We ran the study of doping limits (r2SCAN, against HSE06's band edges) on Li2CdSiS4 in Pmn21 and found that its n-type pinning energy below the CBM is 1.06 eV and its VBM-referenced Fermi energy at the hole-doping limit is 0.97 eV.
When Fe₄Si₄Zr₃ in Immm is calculated with r2SCAN meta-GGA, the volume per atom is 15 Å3/atom.
We ran r2SCAN meta-GGA on GeNiY in Pnma and found that its mass density is 6.92 g/cm3, its decomposition energy ΔEd (compound minus competing phases) is -35 meV per atom, its energy of cohesion is 5.05 eV/atom and its N(EF) is 0.54 per eV per atom.
We ran r2SCAN meta-GGA on the (11-22) surface of Er5Si3 in P63/mcm and found that its work function Φ is 3.3 eV.
We ran r2SCAN+rVV10 on Br₄CaK₂ in Pbam and found that its formation energy is -2.1 eV/atom.
We ran r2SCAN meta-GGA on AsCuTe in Pnma and found that its E_form of the lowest-energy stoichiometric antisite pair is 0.64 eV.
When Si_Se in Mg₄Se₅Zn in R3m is calculated with the study of a defect (r2SCAN+rVV10, against HSE06's band edges), the E_f(defect) at EF = (EV + EC)/2 for the most favorable chemical potentials is 3.46 eV.
We ran r2SCANh on GeS₂₇Zn₂₆ in F4̄3m and found that its computed bandgap is 1.9 eV.
We ran r2SCAN meta-GGA on thallium antimony telluride (TlSbTe₂) in R3̄m and found that its magnetization M is 0.0 Bohr magnetons per atom.
When ClGdH₂ in R3̄m is calculated with r2SCAN+rVV10, the formation energy is -1.4 eV/atom.
When BiSb₂Te₃ in P3̄m1 is calculated with r2SCAN meta-GGA, the mass density is 6.69 g/cm3, the decomposition energy ΔEd (compound minus competing phases) is 8 meV per atom, the energy of cohesion is 2.51 eV/atom and the N(EF) is 0.02 per eV per atom.
When barium phosphate (Ba₃(PO₄)₂) in R3̄m is calculated with r2SCAN meta-GGA, the formation energy is -3.2 eV/atom. When Ba3(PO4)2 (R-3m) is measured, the formation enthalpy is -998 kcal/mol (298 K).